Computed values

## amorphous SiO2 film surface with an areal OH density of 4.1/nm², tetraisopropoxohafnium adsorbed on a full inhibitor layer of acetic acid (bound by AcOH + OH* → C2H3O2* + H2O; 3.4 per nm²), less one molecule per cell,, A = 1.45 nm² per cell
transition-state theory on optB88-vdW//r2SCAN+rVV10 results
remark: not checked against measurements; one patch of a glass that a learned potential made; the slab has a lower form; with estimated vibrations
activation energy for molecular desorption from the Arrhenius equation at 250 °C: 1.96 eV
log10(k_des/s⁻¹) for molecular desorption at 150 °C: -1.7
log10(k_des/s⁻¹) for molecular desorption at 250 °C: 2.8
log10(k_des/s⁻¹) for molecular desorption at 350 °C: 5.8

## amorphous Si3N4 with 4.3 NH2 and 4.3 NH per nm², (2,4-dimethylpentadienyl)(ethylcyclopentadienyl)ruthenium adsorbed on a full inhibitor layer of acetic acid (bound by AcOH + NH2* → C2H3O2* + NH3; 4.3 per nm²), 1.16 nm² cell
transition-state theory on ωB97M-V//r2SCAN+rVV10 results
remark: not checked against measurements; one patch of a glass that a learned potential made; the slab has a lower form; with estimated vibrations
activation energy for molecular desorption from the Arrhenius equation at 250 °C: 0.99 eV
log10(k_des/s⁻¹) for molecular desorption at 150 °C: 7.1
log10(k_des/s⁻¹) for molecular desorption at 250 °C: 9.3
log10(k_des/s⁻¹) for molecular desorption at 350 °C: 10.9

## bare (0001) face of ruthenium, HfCl4 adsorbed on a full inhibitor layer of aniline (bound by aniline → C6H6N* + ½ H2; 1.9 per nm²), less one molecule per cell,, A = 1.57 nm² per cell
transition-state theory on optB88-vdW//r2SCAN+rVV10 results
remark: not checked against measurements; with estimated vibrations
activation energy for molecular desorption from the Arrhenius equation at 250 °C: 2.84 eV
log10(k_des/s⁻¹) for molecular desorption at 150 °C: -16.2
log10(k_des/s⁻¹) for molecular desorption at 250 °C: -9.7
log10(k_des/s⁻¹) for molecular desorption at 350 °C: -5.4

## bare (110) face of tungsten, MoOCl4 adsorbed on a full inhibitor layer of 3-hexyne (bound by hexyne → C6H9* + ½ H2; 3.4 per nm²), less one molecule per cell,, A = 1.48 nm² per cell
transition-state theory on optB88-vdW//r2SCAN+rVV10 results
remark: not checked against measurements; with estimated vibrations
activation energy for molecular desorption from the Arrhenius equation at 400 °C: 2.84 eV
log10(k_des/s⁻¹) for molecular desorption at 250 °C: -9.4
log10(k_des/s⁻¹) for molecular desorption at 400 °C: -3.3
log10(k_des/s⁻¹) for molecular desorption at 550 °C: 0.6

## amorphous Al2O3 film surface with an areal OH density of 7.2/nm², Mo(CO)6 adsorbed on a full inhibitor layer of 2,2,6,6-tetramethyl-3,5-heptanedione (enol) (bound by Hthd + OH* → C11H19O2* + H2O; 1.8 per nm²), less one molecule per cell,, A = 1.11 nm² per cell
transition-state theory on optB88-vdW//r2SCAN+rVV10 results
remark: not checked against measurements; one patch of a glass that a learned potential made; the slab has a lower form; with estimated vibrations
activation energy for molecular desorption from the Arrhenius equation at 250 °C: 0.78 eV
log10(k_des/s⁻¹) for molecular desorption at 150 °C: 7.1
log10(k_des/s⁻¹) for molecular desorption at 250 °C: 8.9
log10(k_des/s⁻¹) for molecular desorption at 350 °C: 10.1